1. KBaHgSbO6 in F-43m: r²SCAN+rVV10 spin polarisation of the current, negative for the minority spin 0.00 %, root-mean-square Fermi velocity 2.58 10⁵ m/s, lowest plasma frequency of any direction 2.57 eV, resistivity times mean free path 23.3 10⁻¹⁶ Ω m², resistivity times mean free path, along the best axis 23.3 10⁻¹⁶ Ω m², resistivity times mean free path, along the worst axis 23.3 10⁻¹⁶ Ω m²
2. V5PS3 in Cm: r2SCAN spin polarisation of the current, negative for the minority spin 0.00 %, lowest plasma frequency of any direction 1.39 eV, highest plasma frequency of any direction 2.18 eV, resistivity times mean free path 31.7 10⁻¹⁶ Ω m², resistivity times mean free path, along the best axis 21.3 10⁻¹⁶ Ω m², resistivity times mean free path, along the worst axis 50.0 10⁻¹⁶ Ω m²
3. Li5Ir4F in P2/m: r²SCAN+rVV10 spin polarisation of the current, negative for the minority spin 0.00 %, root-mean-square Fermi velocity 4.27 10⁵ m/s, lowest plasma frequency of any direction 0.29 eV, resistivity times mean free path 18.1 10⁻¹⁶ Ω m², resistivity times mean free path, along the best axis 9.2 10⁻¹⁶ Ω m², resistivity times mean free path, along the worst axis 994.2 10⁻¹⁶ Ω m²
4. Ba3P in P-31m: r²SCAN+rVV10 spin polarisation of the current, negative for the minority spin 0.00 %, root-mean-square Fermi velocity 2.64 10⁵ m/s, lowest plasma frequency of any direction 1.76 eV, resistivity times mean free path 38.5 10⁻¹⁶ Ω m², resistivity times mean free path, along the best axis 38.4 10⁻¹⁶ Ω m², resistivity times mean free path, along the worst axis 38.7 10⁻¹⁶ Ω m²
5. Sr2BiCdO6 in P21/c: r2SCAN spin polarisation of the current, negative for the minority spin -99 %, lowest plasma frequency of any direction 1.25 eV, highest plasma frequency of any direction 1.37 eV, resistivity times mean free path 46.0 10⁻¹⁶ Ω m², resistivity times mean free path, along the best axis 42.3 10⁻¹⁶ Ω m², resistivity times mean free path, along the worst axis 49.6 10⁻¹⁶ Ω m²
6. Ti7Pd9Sb9 in C2: r2SCAN spin polarisation of the current, negative for the minority spin 0.00 %, lowest plasma frequency of any direction 0.68 eV, highest plasma frequency of any direction 1.19 eV, resistivity times mean free path 77.6 10⁻¹⁶ Ω m², resistivity times mean free path, along the best axis 48.7 10⁻¹⁶ Ω m², resistivity times mean free path, along the worst axis 132.3 10⁻¹⁶ Ω m²
7. Hf2BN in Cmcm: r2SCAN spin polarisation of the current, negative for the minority spin 0.00 %, lowest plasma frequency of any direction 3.78 eV, highest plasma frequency of any direction 4.79 eV, resistivity times mean free path 17.5 10⁻¹⁶ Ω m², resistivity times mean free path, along the best axis 15.1 10⁻¹⁶ Ω m², resistivity times mean free path, along the worst axis 21.2 10⁻¹⁶ Ω m²
8. La4Al3 in P6/mmm: r2SCAN spin polarisation of the current, negative for the minority spin 0.00 %
9. TaW3C4 in P-6m2: r2SCAN spin polarisation of the current, negative for the minority spin 0.00 %, lowest plasma frequency of any direction 3.90 eV, highest plasma frequency of any direction 4.40 eV, resistivity times mean free path 13.8 10⁻¹⁶ Ω m², resistivity times mean free path, along the best axis 12.8 10⁻¹⁶ Ω m², resistivity times mean free path, along the worst axis 16.3 10⁻¹⁶ Ω m²
10. Cs2BaIr in Cmcm: r2SCAN spin polarisation of the current, negative for the minority spin 0.00 %, lowest plasma frequency of any direction 1.29 eV, highest plasma frequency of any direction 2.19 eV, resistivity times mean free path 56.6 10⁻¹⁶ Ω m², resistivity times mean free path, along the best axis 38.6 10⁻¹⁶ Ω m², resistivity times mean free path, along the worst axis 98.5 10⁻¹⁶ Ω m²
11. TlSnO3 in Pm-3m: r²SCAN+rVV10 spin polarisation of the current, negative for the minority spin 0.00 %, root-mean-square Fermi velocity 4.22 10⁵ m/s, lowest plasma frequency of any direction 3.60 eV, resistivity times mean free path 17.0 10⁻¹⁶ Ω m², resistivity times mean free path, along the best axis 17.0 10⁻¹⁶ Ω m², resistivity times mean free path, along the worst axis 17.0 10⁻¹⁶ Ω m²
12. Ag4Cd3Zn in P4/mmm: r2SCAN spin polarisation of the current, negative for the minority spin 0.00 %, lowest plasma frequency of any direction 8.25 eV, highest plasma frequency of any direction 8.70 eV, resistivity times mean free path 9.8 10⁻¹⁶ Ω m², resistivity times mean free path, along the best axis 9.4 10⁻¹⁶ Ω m², resistivity times mean free path, along the worst axis 10.8 10⁻¹⁶ Ω m²